Computed values

At the DFT-HSE06 level, tetragonal BiNaO₆Zr₂ in P4/mmm, No. 123 (using the NaBiTi₂O₆ cell parameters) shows a calculated smallest direct gap of 4.153 eV.